Simulation summary

amorphous SiO2 with 4.1 OH per nm², Si(NCO)4 adsorbed on a full inhibitor layer of (dimethylamino)trimethylsilane (bound by SiMe3(NMe2) + H* → SiC3H9* + C2H7N; 2.8 per nm²), 1.45 nm² cell by transition-state theory on HSE06-D3(BJ)//r2SCAN+rVV10 (remark: not checked against measurements; one patch of a glass that a learned potential made; the slab has a lower form; with estimated vibrations) -> activation energy for molecular desorption from the Arrhenius equation at 250 °C 0.66 eV, log10 of the molecular desorption rate constant in s⁻¹ at 150 °C 9.9, log10 of the molecular desorption rate constant in s⁻¹ at 250 °C 11.5, log10 of the molecular desorption rate constant in s⁻¹ at 350 °C 12.5
amorphous HfO2 with 6.7 OH per nm², tris(methylcyclopentadienyl)yttrium adsorbed, 1.19 nm² cell by transition-state theory on ωB97M-V//r2SCAN+rVV10 (remark: not checked against measurements; crowded by its periodic images; one patch of a glass that a learned potential made) -> activation energy for molecular desorption from the Arrhenius equation at 250 °C 1.58 eV, log10 of the molecular desorption rate constant in s⁻¹ at 150 °C 0.9, log10 of the molecular desorption rate constant in s⁻¹ at 250 °C 4.5, log10 of the molecular desorption rate constant in s⁻¹ at 350 °C 6.9, log10 of the molecular desorption rate constant in s⁻¹ at 450 °C 8.6